Computed values

| compound | case | method | remark | result |
|---|---|---|---|---|
| Q³ α-cristobalite SiO2(101) surface (4.9 SiOH nm⁻²) | band of the Hf-O stretch of O bonded to C and Hf (mixed with the O-C stretch of CH3 bonded to O; 2 modes per cell) at the reacting site before the step O-Hf(OMe)3* → O-HfH(OMe)2* + H2C=O (earlier: Hf(OMe)4 monomer binds at O-H and loses OMe as MeOH), in-plane cell area of 1.6 nm² | rev-vdW-DF2 | not checked against measurements; less sure, as it couples to atoms that were held | out-of-plane IR intensity per cell 23 km/mol |
| hydroxylated m-HfO2(-111) with 2.3 terminal and 2.3 bridging OH groups per nm² | band of the bend of OH bonded to two Hf (the higher in wavenumber of 2 such; one mode per cell) at the reacting site before the step O-H* + GaEt3 → O-GaEt2* + C2H6, in-plane cell area of 1.3 nm² | DFT-PBEsol | not checked against measurements; rough, from few k-points | per-cell infrared absorption intensity summed over x and y in the surface plane 120 km/mol |
| otherwise H-terminated Si(001)-2×1 | band of the antisymmetric deformation of CH3 bonded to Si (2 modes per cell) at the reacting site after the step SiH3CH3(g) → SiH3* + CH3* (at the two atoms of one dimer (bare Si and bare Ge)), in-plane cell area of 2.4 nm² | DFT-PBEsol | not checked against measurements; the product may have lower forms; rough, from few k-points | per-cell infrared absorption intensity summed over x and y in the surface plane 3.1 km/mol |
| β-Si3N4(0001) with 6.0 NH2 and 6.0 NH per nm² | band of the twist of NH2 bonded to two Si (mixed with the Mo-N stretch of N bonded to Mo and Si; one mode per cell) at the reacting site after the step N-H* + MoF6 → N-MoF5* + HF, 1.5 nm² cell | DFT-PBEsol | not checked against measurements; other bonds also changed, which the equation doesn't show; the product may have lower forms | out-of-plane IR intensity per cell 22 km/mol |
| surface-hydroxylated α-Al2O3(0001) with bridge-bonded OH at an areal density of 15.3 nm⁻² | band of the O-H stretch of hydrogen-bonded OH bonded to two Al and Hf (the lower in wavenumber of 2 such; one mode per cell) at the reacting site after the step O-H* + Hf(OMe)4 → O-Hf(OMe)3* + MeOH, in-plane cell area of 1.4 nm² | r2SCAN+rVV10 | not checked against measurements; the product may have lower forms | out-of-plane IR intensity per cell 1.8 km/mol |
| bare Ru(0001) surface | band of the skeletal bend at B bonded to two F and Ru (mixed with the Ru-F stretch of F bonded to B and Ru; the higher in wavenumber of 2 such; one mode per cell) at the reacting site before the step F* + BF2* → BF3 (earlier: BF3 dissociates at its bond to F), in-plane cell area of 1.0 nm² | rev-vdW-DF2 | not checked against measurements | out-of-plane IR intensity per cell 11 km/mol |